When a (100) slab of B2 TiRu (Pm-3m, cubic) (terminated by half a layer of Ru over Ti) is calculated with r²SCAN, the displacement of surface ruthenium atoms away from the middle of the slab is -0.27 Å.
We ran r²SCAN on Al on Hf's site next to Ta on Hf's site in HfO2 (Pca21) (remark: some electrons of Al_Hf–Ta_Hf(-6) may be the host's own; Al_Hf–Ta_Hf(-6) may not be converged) and found that its metastable E(7-/6-) - E_VBM is 5.26 eV.
When Se vacancy in La2O2Se (P-3m1) (in the growth that favours it most) is calculated with r2SCAN with HSE06 band edges, the formation energy at the VBM for charge state +2 is -4.25 eV, the formation energy at the VBM for charge state +1 is -2.48 eV and the formation energy at the VBM for charge state 0 is 0.35 eV.
We ran r²SCAN on the aluminum–gallium complex (AlSi–GaSi) in low quartz (SiO2) and found that its E(1-/0) - E_VBM is 0.58 eV and its E(2-/1-) - E_VBM is 2.53 eV.
When the (130) surface of ε-Cu3Sn (Cmcm) (ending in Cu (out of Cu2Sn2) over CuSn (out of Cu3Sn), half a plane of Cu, half a plane of Cu2Sn2, Cu2Sn (out of Cu3Sn) and 4 Cu) is calculated with r²SCAN, the work function is 4.45 eV.
When Se on W's site in W2MoSe6 (P-6m2) (in the growth that favours it most) is calculated with r2SCAN+rVV10 with HSE06 band edges, the formation energy at the VBM for charge state +2 is 3.11 eV, the formation energy at the VBM for charge state 0 is 3.06 eV, the formation energy at the VBM for charge state -1 is 3.99 eV and the formation energy at the VBM for charge state -2 is 5.22 eV.
When the (121) surface of Sr3MgGe2 (Ibam) (ending in Sr over Sr and SrMg) is calculated with r²SCAN, the surface energy per unit area is 0.51 J/m².
We ran r2SCAN+rVV10 on the (001) surface of SrAu2SiTe4 (I222) (ending in 2 Te over SrAu2Si) and found that its theoretical surface band gap is 0.20 eV.
When the (110) surface of Gd2Ti2O7 (C2/m) (ending in O over O and Gd, from the bulk band edges) is calculated with HSE06, the electron affinity χ is 2.16 eV.
We ran HSE06 on the silicon–vacancy complex (SiZr–VZr) in monoclinic ZrO2 (P2_1/c, monoclinic) (remark: Si_Zr–v_Zr(-4) may not be converged) and found that its total magnetic moment in charge state -4 is 0 Bohr magnetons.
We ran r²SCAN on a (110) slab of K2AlF5 (P4/mmm, tetragonal) (terminated by half a layer of K over F) and found that its displacement of surface potassium atoms away from the middle of the slab is -0.18 Å.
When the scandium–yttrium complex (ScHf–YZr) in HfZrO4 (Pc, monoclinic) (long-range-ordered alloy) is calculated with HSE06, the binding energy of the complex (positive if bound) for EF = Ev + Eg/2 is -0.12 eV, the binding energy of the complex (positive if bound) for n-type limit, EF = Ec is -0.12 eV and the binding energy of the complex (positive if bound) for neutral defects is 0.71 eV.